First-principles data

According to r²SCAN, the tetragonal LiTiO2(100) surface in I4_1/amd has a WF of 2.00 eV.